tetragonal Ti$_2$TaAl in P4/mmm, #123 by PET-OMat-S (machine-learned potential) => shear modulus (Hill average) 39.43 GPa, Young's modulus (Hill average) 106.6 GPa, elastic constant C11 136.9 GPa, elastic constant C12 128.2 GPa, elastic constant C13 100.5 GPa, elastic constant C33 151.2 GPa
fcc Ir in Fm-3m, #225 by PBEsol+SOC => density of states within about 0.2 eV of the Fermi level 0.923 states/eV per atom, mean Fermi velocity 7.358 10⁵ m/s
In3BN3Sb in P3m1 by SCAN+rVV10 => density of states within about 0.2 eV of the Fermi level 0.150 states/eV per atom
B2 MnPd in Pm-3m, #221, biaxial ε$_∥$ = -2%, (111) plane by PBEsol+DMFT (remark: not the ground state) => largest lasting moment of a d shell in the paramagnet 3.898 μB, largest instantaneous moment of a d shell 3.984 μB
monoclinic Cd$_5$ZnS$_2$Te$_4$ in Cm, #8, (001) biaxial strain, ε$_∥$ = +3%, ε$_⊥$ = 0 by HSE06 => mean distance to the nearest neighbour 2.668 Å, shortest distance from Zn to its first shell of neighbours 2.403 Å, longest distance from Zn to its first shell of neighbours 2.403 Å
rhombohedral Co$_2$Cu$_5$Al in R-3m, #166, -0.75% strain applied along the [0001] axis by EAM (force field) => volume 12.1 Å³ per atom
C10HgMn2O10 in P-1, +4.5% biaxial strain in the (010) plane, other dimensions held by r2SCAN+rVV10 => mean distance to the nearest neighbour 1.268 Å, shortest distance from O to its first shell of neighbours 1.145 Å, longest distance from O to its first shell of neighbours 1.148 Å
tetragonal Ti$_5$WZn$_2$ in I4/mmm, #139 by r2SCAN+SOC => theoretical band gap 0.00 eV
cubic La$_6$C$_2$BiSb in Fm-3m, #225 by mBEEF => density of states within about 0.2 eV of the Fermi level 0.722 states/eV per atom
tetragonal SrZrSb in I4/mmm, #139, biaxial ε$_∥$ = +3.6%, (001) plane by r²SCAN => volume 31.0 Å³ per atom
tetragonal LuAg$_4$ in I4/m, #87 by HSE06 => elastic constant C33 101.1 GPa, elastic constant C44 54.19 GPa, Poisson's ratio (Hill average) 0.335, longitudinal speed of sound in a polycrystal 3.478 km/s, transverse speed of sound in a polycrystal 1.732 km/s, elastic Debye temperature 216.3 K
tetragonal Sc$_3$Ni$_2$Ag in P4/mmm, #123, constrained to the Sc$_3$Pd$_2$Ag lattice by MACE-MPA-0 (machine-learned potential) => elastic constant C44 28.48 GPa, Poisson's ratio (Hill average) 0.284, longitudinal speed of sound in a polycrystal 4.503 km/s, transverse speed of sound in a polycrystal 2.475 km/s, elastic Debye temperature 308.1 K